Calculated properties

- wurtzite-type AlN with indium substituted on 8.33% and gadolinium on 8.33% of the cation sites, fully relaxed, single Al40In4Gd4N48 SQS: r2SCAN longitudinal sound speed along c at open circuit 8.99 km/s
- wurtzite-type GaN with lithium substituted on 8.33% and zirconium on 16.7% of the cation sites, fully relaxed, single Ga36Zr8Li4N48 SQS: LDA (remark: not checked against measurements) longitudinal sound speed along c at open circuit 6.84 km/s